DFT results

compound  symmetry  case  functional  result
Sc2SbBi  P63/mmc  +0.5% biaxial strain in the (0001) plane  HSE  DOS near EF (about ±0.2 eV) 0.142 states/eV per atom; strain-induced change in total energy 0.472 meV/atom; average in-plane normal stress (+ tensile, − compressive) 0.541 GPa
Cu2HfLa  P4/mmm  -  DFT-LDA  DOS near EF (about ±0.2 eV) 1.094 states/eV per atom; avg. Fermi velocity vF 3.300 10⁵ m/s